r2SCAN on HSE06 geometries run on HfZrO4 (Pc), interstitial O next to interstitial O, polar orthorhombic phase, Hf and Zr in alternate (001) planes, charge -1, spin 1/2, about C1 symmetry, nucleus: O with 1 O at 1.43 Å, 2 Zr at 2.09 to 2.14 Å and 1 Hf at 2.69 Å, part of the defect, 3.09 Å from the atom with the most spin (remark: this charge is never the stable one; in a test radical the isotropic part was over 25% off the all-electron value) finished: isotropic ¹⁷O hyperfine constant A_iso = 0.01 MHz, A_dip(¹⁷O) (A∥ = A_iso + 2A_dip) = -0.39 MHz
rev-vdW-DF2 run on reaction Mo(Cp)* → Mo* + (Cp)* on Mo(321) finished: Mo-C bond length in the transition state (breaking bond) = 3.08 Å, imaginary frequency of the transition state (magnitude, rigid slab) = 52 cm-1, Bader charge on the adsorbate in the transition state (net) = -1.17 e, ZPE(TS) − ZPE(reactant state) = 0.03 eV
HSE06 on r2SCAN geometries run on amorphous InGaZnO4 of low density (5.24 g/cm³), O atom (bonded to 3 In and 1 Ga at 1.85 to 2.64 Å), defect-free, quenched sample 4 (remark: such values missed their lab check; a learned potential made the glass; the sign means little, as η is near 1) finished: ¹⁷O quadrupole coupling constant (C_Q) = 3.12 MHz
CCSD(T)//ωB97X-D3(BJ) run on gas-phase dissociative ionization e⁻ + WCpH2 → WH2 + Cp⁺ + 2 e⁻ (remark: not checked against measurements; a ground state's spin is unsure) finished: thermodynamic energy threshold E_thr at 0 K = 12.69 eV
ωB97M-V//r2SCAN+rVV10 run on fivefold-coordinated site on the α-AlF₃ (011̄2) surface, reaction AlH2* + F* + H2(g) → AlH3* + HF(g) at a top Al atom (originally bonded to 5 F), in-plane supercell area: 1.92 nm2 (remark: not checked against measurements) finished: reaction energy of ligand uptake = 2.30 eV
rev-vdW-DF2 run on reaction TiCpNCl3* → TiCpNCl2* + Cl* on N/Ti-terminated TiN(100) finished: Ti-Cl bond length in the transition state (breaking bond) = 4.29 Å, imaginary frequency of the transition state (magnitude, rigid slab) = 45 cm-1, Bader charge on the adsorbate in the transition state (net) = -1.76 e, ZPE(TS) − ZPE(reactant state) = -0.02 eV
r2SCAN + transition-state theory with a kT/h prefactor run on an O vacancy near the interface of amorphous SiO2 on amorphous InGaZnO4 (model 2), 0.5 Å into the amorphous InGaZnO4 from interface 1, total charge +1, reaction: H in the O vacancy → the vacancy + H on a nearby anion (remark: one path at one site in one model; not checked against measurements) finished: decadic logarithm of the forward rate constant in 1/s, corrected for zero-point energy, at 125 °C = -13.2, decadic logarithm of the forward rate constant in 1/s, corrected for zero-point energy, at 400 °C = -2.3, zero-point-corrected log10 of the reverse reaction rate in s⁻¹ at 125 °C = -4.0, zero-point-corrected log10 of the reverse reaction rate in s⁻¹ at 400 °C = 3.1
r2SCAN run on gallium arsenide (GaAs) (F4̄3m), V_As at the Ga core of the 30° Shockley partial dislocation, Burgers vector 1/6⟨112⟩, line along ⟨110⟩, glide plane (111), core structure: glide set, with its core atoms paired along the line, one defect per 16.0 Å of line (remark: this method missed its lab check in Si) finished: defect–dislocation interaction energy at defect charge q = 0, with attraction counted as positive = 1.13 eV
r2SCAN ΔSCF on r2SCAN+rVV10 geometries run on adsorbate-free Si(100) with buckled Si-Si dimers in a p(2×2) arrangement, C atom (bonded to 3 H and N) of intact adsorbed HNEtMe, at a coverage of 0.85/nm² (remark: not checked against measurements) finished: core-level C 1s binding-energy shift (relative to C bonded to 3 H and N in gaseous HNEtMe) = 0.11 eV, initial-state part of the C 1s shift (relative to C bonded to 3 H and N in gaseous HNEtMe) = 2.10 eV, final-state (screening) part of the C 1s shift (relative to C bonded to 3 H and N in gaseous HNEtMe) = -1.99 eV
LAK + Landauer transport run on N at the Σ7 (21-30)[0001] symmetric tilt grain boundary in hcp Ru, interstitial, 3.28 solute atoms per nm² (remark: the same calculation in r2SCAN missed its lab check on pure metals' clean boundaries) finished: added area-specific resistance vs. the undoped boundary = 0.123 fΩ m², RA product = 0.702 fΩ m², 1 − T̄ (T̄ = mean electron transmission probability) = 50.7 %, Landauer G/A = 0.7222 ×10¹⁵ S/m²
HSE06-D3(BJ)//r2SCAN+rVV10 with a ωB97M-V cluster correction run on OH-functionalized amorphous SiO₂ at 4.1 OH/nm², etch step (*O)SiF3 + CH3F(g) → *OCH3 + SiF4(g) (CH3F breaking the last Si-O back bond; once the site has reacted with 2 HF), initial coordination shell of the reacting Si: 3 F at 1.56, 1.57 and 1.57 Å plus 1 O at 1.60 Å, scissile bond 1.60 Å, supercell area 1.45 nm² (remark: r2SCAN+rVV10 missed its lab check on barriers; one patch of a glass that a learned potential made; one site of one small amorphous model; the surface is metastable, as it has a lower form) finished: forward barrier from the adsorbed state = 2.30 eV, relative TS energy (separated reactants = 0) = 1.95 eV, backward activation energy E_a,b (adsorbed products as reference) = 2.14 eV, effective activation energy E_a,eff (largest rise from any state to any subsequent state, desorption included) = 2.30 eV
r2SCAN-D4//PBE0-D3(BJ) run on gas-phase reaction V(NiPr2)4 → VH(NiPr2)3 + iPrN=CMe2 (remark: not checked against measurements) finished: heat of reaction at 298 K (ΔH, negative if exothermic) = 95.6 kJ mol⁻¹
TASK on r2SCAN geometries run on heavily doped SiGe (F-43m) with 0.926% substitution of Si by Sb ([Sb] = 2.2×10²⁰ cm⁻³), ordered alloy phase, periodic dopants in the neutral charge state, undoped r2SCAN lattice vectors, spin-orbit effects omitted (remark: not checked against measurements) finished: folding-corrected band slope dE/dk at the Fermi surface relative to the undoped band's = 0.97, spectral weight of the unfolded band at the Fermi surface = 96 %, proportion of the band's wavefunction weight on Sb sites at E = E_F = 2.6 %, replaced-atom character of the undoped band at the Fermi surface = 0.4 %
HSE06-D3(BJ)//r2SCAN+rVV10 run on a-Si₂N₂O surface with 1.7 NH₂ nm⁻², 3.4 OH nm⁻² and 3.4 NH nm⁻², reaction O-H* + Ru(tmm)(CO)3 → O-Ru(CO)3(tmm·H)* (Ru(tmm)(CO)3 = tricarbonyl(trimethylenemethane)ruthenium) at a full inhibitor layer of (dimethylamino)trimethylsilane (bound by SiMe3(NMe2) + H* → SiC3H9* + C2H7N; 2.5 per nm²), less one molecule per cell,, 1.18 nm² periodic slab model (remark: not checked against measurements; its edge-sharing tetrahedra may be unusually reactive; one patch of a glass that a learned potential made; the slab has a lower form) finished: E_TS − E(separated reactants) = 1.73 eV, activation energy E_a referenced to the adsorbed state = 2.37 eV, E_TS(inhibited) − E_TS(uninhibited), each at its best site = 1.37 eV, reaction energy to the adsorbed products, relative to the separated reactants = 0.59 eV
DD-PBE0 run on single F-for-O substitution in amorphous-phase Ga₂O₃, relative to half a molecule each of F₂ and O₂, electron chemical potential at the CBM, O site originally bonded to Ga at 1.81, 1.89 and 1.90 Å (remark: a learned potential made the glass; not checked against measurements; one site in one model; the ion has left its site, so it's more like an interstitial near a neutral vacancy) finished: formation energy of the defect in the -1 charge state = -0.51 eV
optB88-vdW//r2SCAN+rVV10 run on a-Al₂O₃ with an OH site density of 7.2 sites/nm², reaction MoCl5 → MoCl4* + Cl* at a full inhibitor layer of benzenethiol (bound by PhSH + OH* → C6H5S* + H2O; 2.7 per nm²), less one molecule per cell,, 1.11 nm² periodic slab model (remark: not checked against measurements; one patch of a glass that a learned potential made; the slab has a lower form) finished: E_TS − E(separated reactants) = -1.00 eV, activation energy E_a referenced to the adsorbed state = 0.84 eV, E_TS(inhibited) − E_TS(uninhibited), each at its best site = 0.58 eV, reaction energy to the adsorbed products, relative to the separated reactants = -1.31 eV
optB86b-vdW on r2SCAN geometries run on TiSi2 (Fddd), Ru migration by the vacancy mechanism, on Ti's site, paired with a vacancy of Ti, axes a < b < c (remark: not checked against measurements; an upper bound; activation energies built on it missed their lab check) finished: activation energy for migration in the [011] direction = 4.10 eV, upper bound on the migration barrier for three-dimensional diffusion = 4.58 eV, maximum saddle-point energy of the dopant-moving jumps, with the lowest dopant–vacancy pair as zero = 3.93 eV
rev-vdW-DF2 run on the reaction CH3OH* → CH3O* + H* on Rh(111) precovered with 6.0 CO per nm², 1.01 nm² cell (remark: this method missed its lab check on clean surfaces' barriers) finished: forward barrier E_a,fwd, referenced to the adsorbed reactant = 1.22 eV, E_a of the reverse step, with the products adsorbed apart as the reference = 1.19 eV, transition-state energy relative to that on the clean surface, both referenced to the gas phase = -0.03 eV
HISS run on indium phosphide (InP), Au substitutional on In, overall spin moment 2 μB when the defect charge is 0, 1 μB when it is -1 (remark: the spin is unsure; such values missed their lab check) finished: vertical PL energy, conduction band electron captured by the defect at q = 0 = 0.99 eV, vertical excitation energy from the defect level to the CBM, initial charge state -1 = 1.32 eV, vertical transition energy for radiative hole capture, initial charge state -1 = 0.41 eV, vertical photoionization energy for hole emission from charge state 0 = 0.74 eV
r2SCAN+rVV10 run on freestanding (101)-oriented tetragonal HfO₂ (P42/nmc) thin film with a thickness of 5 cation layers, planes indexed using lattice constants 3.6, 3.6, 5.2 Å, after adsorption of 3 H₂O on each face of the 45 Å² cell (remark: not checked against measurements; it may have no barrier to the lower form; only metastable) finished: avg. M–OH bond length (surface OH, bound to 2 cations) = 2.20 Å, mean Bader charge of surface μ_2-OH = -0.70 e, avg. M–OH bond length (surface OH, bound to 3 cations) = 2.32 Å, mean Bader charge of surface μ_3-OH = -0.70 e, mean H₂O–cation bond distance for surface H₂O with 1 cation neighbour = 2.34 Å, average Bader charge per surface H₂O with 1 cation neighbor = 0.00 e
PBE0-D3(BJ) on r2SCAN+rVV10 geometries run on hydrogenated silicon nitride glass (SiN:H, H atomic fraction 20%) represented by Si₄₄N₆₂H₂₆, reaction Si-H + HBr → Si-Br + H2 of one molecule with one Si-H bond, attack at Si with bonds of 1.48 Å to H and 1.74, 1.75 and 1.78 Å to N, leaving H attached to 1 Si, at one 1.48 Å bond selected for a low-energy TS (remark: the same calculation in r2SCAN+rVV10 missed its lab check on reaction energies; the glass is a bond-switching model) finished: E(reacted glass) + E(gas-phase by-product) − E(pristine glass) − E(gas-phase reactant) = -0.92 eV
r2SCAN run on amorphous In-Ga-O with In:Ga = 1:2, O atom (bonded to 1 In and 2 Ga; 3.99 Å from the defect) at an O vacancy holding one H (charge -1; as H on metal; the missing O was bonded to 4 Ga; nearest metals Ga at 1.7 Å, Ga at 2.0 Å, Ga at 2.2 Å, Ga at 2.2 Å and Ga at 3.3 Å) (remark: not checked against measurements; a learned potential made the glass; it may ionize in a larger cell; metals trap two of the electrons, and in HSE06 such forms are almost never as stable as charge +1; without the cell's charged background, about 0.2 eV higher per unit of positive charge; with the core hole its sign may differ) finished: initial-state chemical shift of the O 1s binding energy from its mean in the defect-free film = 0.39 eV, initial-state oxygen 1s core-electron binding energy minus that of the same atom without the defect = 0.55 eV
r2SCAN run on amorphous 3:1:1 indium-gallium-zinc oxide, In atom (bonded to 5 O; to 6 O without the defect; 3.13 Å from the defect) at interstitial H (charge +1; as a hydroxyl; nearest metals Zn at 2.5 Å, In at 2.7 Å, Zn at 2.7 Å, In at 2.8 Å and Zn at 2.8 Å) (remark: such values missed their lab check, which had only other elements; a learned potential made the glass) finished: C_Q (e²qQ/h) of ¹¹⁵In = 225 MHz, EFG asymmetry parameter η = 0.59
r2SCAN-D4//ωB97X-D3(BJ) run on gas-phase dissociative electron attachment e⁻ + GeCl2(NMe3) → GeCl(NMe3) + Cl⁻ (remark: not checked against measurements) finished: thermodynamic energy threshold E_thr at 0 K = 0.60 eV